First-principles data

- Ga4BP4Sb [R3m]: r2SCAN meta-GGA DOS near EF (about ±0.2 eV) 0.075 states/eV per atom
- Mg3OSe2 [Immm]: r2SCAN meta-GGA theoretical band gap Eg 1.79 eV
- Y4SeTe5 [C2/m], -1.2% isotropic strain within the (010) plane: SG4 DOS near EF (about ±0.2 eV) 0.160 states/eV per atom
- NbW5Mo [Fmm2]: DFT (PBEsol) (remark: without LO-TO splitting) highest Γ-point phonon frequency 242 cm-1
- RuAgF6 [P-31c], under an applied pressure of 5 GPa: DFT (PBEsol) harmonic average of the effective mass of holes over crystal directions 3.898 m_e, maximum spin magnetic moment on a single atom 1.595 μB
- CuRhF6 [P-3]: SevenNet-l3i5 (machine-learned potential) bulk modulus B 27 GPa
- MgLa2FeO6 [C2/m], under an applied pressure of 2 GPa: MS-B86bl maximum spin magnetic moment on a single atom 1.709 μB
- BaHfN2 [P4/nmm]: MS2 volume per atom 17.8 A^3/atom
- Mn2Ge [P6_3/mmc], without spin polarization: r2SCAN meta-GGA (remark: doubtful: it includes the strain energy of another functional's geometry) E − EFM (FM-initialized reference) 799.0 meV per Mn atom
- LaV2O6 [C2/m], -1.5% biaxial strain in the (010) plane: DFT (PBEsol) volume per atom 14.7 A^3/atom
- TaMo8 [I4/mmm]: SevenNet-0 (machine-learned potential) lowest Γ-point phonon frequency excluding acoustic modes (imaginary reported as negative) 76.51 cm-1
- Ge5Se7 [C2/m]: DFT-LDA (remark: doubtful) DOS near EF (about ±0.4 eV) 0.324 states/eV per atom